DFT results

Task: estimate the DFT-PBEsol result for a 2D slab of ordered InTe0.25Se0.375S0.375 (remark: doubtful).
Answer: electron affinity χ 4.2 eV

Task: estimate the DFT-HSE06 result for the (010) surface of CuCd2InSe4 (Cm) (4.2 Å film).
Answer: electron affinity χ 3.6 eV

Q: What does DFT-HSE06 give for the (100) facet of tetragonal sodium tetrathioantimonate (P-42_1c, No. 114) (thickness t = 10.6 Å)?
A: The electron affinity χ is 3.6 eV.

Q: What does HSE12s give for a 2D slab of CrSeI (P2_1/m, No. 11) (2L)?
A: The electron affinity χ is 4.4 eV.

Q: What does rVV10 give for a 2D slab of Bi2SSeI2 (Pm, No. 6) (1L nanosheet) (remark: doubtful)?
A: The electron affinity χ is 4.6 eV.

Q: What does DFT-HSE06 give for the (11-20) facet of ordered Mg0.4Zn0.6S0.8Te0.2 (R3m, No. 160) (thickness t = 3.9 Å)?
A: The electron affinity χ is 3.0 eV.

Task: estimate the r2SCAN+rVV10 result for the (010) facet of BaHOBr (Pnma, No. 62) (thickness t = 10.8 Å).
Answer: electron affinity χ 1.1 eV

Q: What does DFT-PBEsol give for the (11-20) facet of LiNbO3-type ULiO3 (thickness t = 8.1 Å)?
A: The electron affinity χ is 3.4 eV.

Task: estimate the DFT-r2SCAN result for the (001) facet of BiRuPb2O6 (P2_1/c, No. 14) (thickness t = 4.2 Å) (remark: not the ground state).
Answer: electron affinity χ 4.4 eV

Q: What does HISS+SOC give for the (001) facet of CdFrI3 (C2/m, No. 12) (thickness t = 12.2 Å)?
A: The electron affinity χ is 2.5 eV.

Task: estimate the DFT-r2SCAN result for the (110) facet of ordered Ge0.75Si0.25 (P2_1/m, No. 11) (H-passivated thin film, t = 10.1 Å).
Answer: electron affinity χ 3.2 eV

Q: What does vdW-DF give for the (001) facet of barium metatitanate (P2_1/m, No. 11) (thickness t = 12.6 Å)?
A: The electron affinity χ is 1.1 eV.
Experimentally, BaTiO3 (phase not stated) has an electron affinity of 3.82 eV (conduction band minimum relative to vacuum).